DFT results

compound, space group, theory, result
Hf6NiSb2, P-62m, r2SCAN, partial DOS of Hf 5d states at E_F per eV and Hf atom 0.67; partial DOS of Ni 3d states at E_F per eV and Ni atom 0.38; partial DOS of Sb 5s states at E_F per eV and Sb atom 0.006; partial DOS of Sb 5p states at E_F per eV and Sb atom 0.051
USnSe3, P2_1/m, r2SCAN+rVV10, depth of the opposite-spin VBM below the overall VBM 0.01 eV; energy of the other spin channel's band edge above the conduction band minimum 0.97 eV
InTi4S8, R-3m, r2SCAN, interband ε_2 at 0.5 eV 11; interband ε_2 at 0.75 eV 13; interband ε_2 at 1 eV 15; interband ε_2 at 1.25 eV 14; interband ε_2 at 1.5 eV 9.4; interband ε_2 at 2 eV 11
BaPd4CuSb2, R-3m, r2SCAN, N(E_F) including spin-orbit coupling 0.59 per eV per atom